CsBe₄Sb₃ in P4/mmm
functional: LDA
formation energy: 0.03 eV/atom

Sc₂InSe in R3m, lattice parameters set to Sc₂InS values
functional: r2SCAN
mean distance to the nearest neighbour: 2.717 Å
mean distance from the Se site to its 6 nearest neighbours: 2.621 Å

ordered Mg₀.₅Cd₀.₅S in P3̄m1
functional: r2SCAN
elastic constant C33: 170.5 GPa
elastic constant C44: 18.42 GPa
Poisson's ratio (Hill average): 0.333
longitudinal speed of sound in a polycrystal: 5.246 km/s
transverse speed of sound in a polycrystal: 2.624 km/s
elastic Debye temperature: 327.4 K

Bi₂Te₃ in Fdd2, +2% biaxial strain parallel to (100)
functional: PBEsol+D3
calculated band gap: 0.38 eV
experiment: unstrained Bi2Te3 (trigonal, R-3m): band gap 0.13 eV

Pb₆SnO₈ in Fm3̄m
functional: HSE06
calculated band gap: 0.55 eV

m-HfO₂
functional: LDA
electron effective mass: 1.24 m_e

MoIr2Co in Cmcm
functional: MACE-MPA-0 (machine-learned potential)
bulk modulus: 325 GPa

Pd₉CoSn₂ in P4/mmm
functional: PBEsol
volume: 15.1 Å³/atom

V₅W₃ in P4/mmm
functional: SevenNet-l3i5 (machine-learned potential)
remark: without LO-TO splitting
highest zone-center phonon: 209 cm-1

Os₉O₁₀ in P1̄
functional: MACE-MPA-0 (machine-learned potential)
lowest optical phonon at the zone centre (negative if imaginary): 54.77 cm⁻¹

MgLaNO in Pca21
functional: OFR2
formation energy: -2.10 eV/atom

Al₅GaN₅As in P1
functional: r2SCAN
formation energy: -1.07 eV/atom

Pd₂Ge in P6₃/mmc
functional: r2SCAN
volume: 15.0 Å³/atom

ZrTaNb6 in Amm2, +3.6% shear strain between [001] and [010]
functional: HISS
calculated band gap: 0.00 eV

BaLi₄Sb₂ in R3̄m, +2.25% [0001]/[112̄0] shear strain
functional: r2SCAN
onset of strong absorption (10 per μm): 1.891 eV
reflectance at 589 nm: 36.90 %
refractive index at 589 nm: 3.776
extinction coefficient at 589 nm: 1.061
refractive index at 193 nm: 0.958
extinction coefficient at 193 nm: 1.891

MnB in Cmcm, +1.6% biaxial strain in the (010) plane, other dimensions held
functional: r2SCAN
density of states within about 0.2 eV of the Fermi level: 0.299 states/eV per atom
mean Fermi velocity: 3.302 10⁵ m/s
spin polarisation near the Fermi level: -1.89 %
largest spin moment on one atom: 2.238 μB